* Ho-substituted polar orthorhombic Hf0.5Zr0.5O2 with Ho on 18.8% of cation sites and 4.69% of the O sites vacant to compensate it, fully relaxed (zero stress), one Hf13Zr13Ho6O61 SQS realization, single ferroelectric domain, Voigt axes 1 ∥ long lattice vector and 3 ∥ P counted from fluorite: r²SCAN (remark: not checked against measurements; the polar phase is strongly distorted; a more distorted form of the stress-free polar phase is lower) elastic stiffness coefficient c44 (Voigt notation) 49 GPa, elastic stiffness coefficient c55 (Voigt notation) 65 GPa, elastic stiffness coefficient c66 (Voigt notation) 77 GPa
* Si- and Ce-codoped o-HfO2 (Pca2₁), Si at 3.12% and Ce at 3.12% of the cation sublattice, fully relaxed (zero stress), one Hf30SiCeO64 SQS realization, single ferroelectric domain, Voigt axes 1 ∥ long lattice vector and 3 ∥ P counted from fluorite: LDA (remark: not checked against measurements) elastic stiffness coefficient c44 (Voigt notation) 89 GPa, elastic stiffness coefficient c55 (Voigt notation) 88 GPa, elastic stiffness coefficient c66 (Voigt notation) 129 GPa